Computed values

We ran LDA on the (10-10) surface of rhombohedral Pb4S3Se (R-3m) (d_slab = 6.2 Å) and found that its ionization energy is 5.0 eV.
When a two-dimensional structure of monoclinic WReSe4 (Cm) (2-layer) is calculated with optB88-vdW, the work function is 4.3 eV.
We ran SevenNet-0 (machine-learned potential) on Zn2SO (P-4m2) and found that its volume is 16 Å³/atom.
We ran PBE on the (100) surface of orthorhombic MnAs (Pnma) (d_slab = 10.8 Å) and found that its net moment is 1.2 μB/atom.